Calculated properties

Within AM05, Li₈SO₃ (space group Pm3̄m) is found to have a volume of 9.9 Å³/atom.
Within DFT-LDA, Rb₂MoWBr₁₂ (space group R3̄m) is found to have a density of states within about 0.4 eV of the Fermi level of 0.580 states/eV per atom, a spin polarisation near the Fermi level of 51.65 % and a largest spin moment on one atom of 1.135 μB.